{"formula": "Zn2(SeO3)F2", "sg": "Pnma", "xc": "r2SCAN", "elastic constant C11 [GPa]": 130, "elastic constant C12 [GPa]": 53.3, "elastic constant C13 [GPa]": 53.5, "elastic constant C22 [GPa]": 171, "elastic constant C23 [GPa]": 57.3, "elastic constant C33 [GPa]": 114}